Calculated properties

r2SCAN run on Zr2SiC in P63/mmc finished: energy of formation = -0.87 eV/atom
r2SCAN run on Ti4IrRh3As4 in P-43m finished: energy of formation = -1.01 eV/atom
rMS-RPBEl run on Sn3Ge in I-42d finished: energy of formation = 0.07 eV/atom
r2SCAN run on O6 Ru1 Sc1 Sr2 in P4/mmm finished: energy of formation = -2.63 eV/atom
rVV10 run on Pb2 Rh2 U1 in I4/mmm finished: energy of formation = 0.17 eV/atom
HSE06 run on C2 Pd6 Si1 in P-6 (remark: doubtful: it includes the strain energy of another functional's geometry) finished: energy of formation = 0.17 eV/atom
LDA run on SiSSe in I-4m2 finished: energy of formation = -0.50 eV/atom
LDA run on Au1 Cu6 Sn1 in P-6m2 (remark: doubtful: it includes the strain energy of another functional's geometry) finished: energy of formation = -0.01 eV/atom
BEEF-vdW run on ScCa2TaO6 in Fm-3m finished: energy of formation = -3.17 eV/atom
MS-PBEl run on Co1 Nb1 Si2 Zr1 in C2/m (remark: doubtful: it includes the strain energy of another functional's geometry) finished: energy of formation = -0.75 eV/atom
MS-B86bl run on Cr1 O4 Sc1 in I4₁/amd, initial structure Fddd (remark: doubtful: it includes the strain energy of another functional's geometry) finished: energy of formation = -2.35 eV/atom
HSE06 run on ordered Cd₀.₅Zn₀.₅Se₀.₇₅Te₀.₂₅ in C2 (remark: doubtful: it includes the strain energy of another functional's geometry) finished: energy of formation = -0.74 eV/atom
r2SCAN run on ordered Cs₀.₅K₀.₅O in C2/c finished: energy of formation = -1.17 eV/atom
SOGGA11 run on B6 Nb4 V1 in Cmmm finished: energy of formation = -0.73 eV/atom
RPA@r²SCAN run on Ge1 Ni3 Ru1 Si1 in P-6m2 finished: energy of formation = -0.19 eV/atom
PBEsol run on Al1 Ge3 Ni4 Y2 in P-4m2 finished: energy of formation = -0.76 eV/atom
PET-OMat-S (machine-learned potential) run on B2 Ba1 Rh2 in I4/mmm finished: energy of formation = -0.48 eV/atom
MACE-MPA-0 (machine-learned potential) run on Bi2 In1 La1 in P6/mmm finished: energy of formation = -0.50 eV/atom
r2SCAN run on Ag1 Co2 Cu4 Pt1 in Pmm2 (remark: doubtful: it includes the strain energy of another functional's geometry) finished: energy of formation = 0.11 eV/atom
GAM run on InAl3Sb2As2 in R3m finished: energy of formation = 0.26 eV/atom
HSE06 run on Ag3 As2 Na3 in R-3m finished: energy of formation = -0.33 eV/atom
OFR2 run on Al3In3P2Bi3Sb in Pmm2 finished: energy of formation = -0.12 eV/atom
PET-MAD-S 1.6 (machine-learned potential) run on As1 Pt1 S1 in P2₁3 finished: energy of formation = -0.49 eV/atom
LDA run on TiReCo4 in F-43m (remark: doubtful: it includes the strain energy of another functional's geometry) finished: energy of formation = -0.10 eV/atom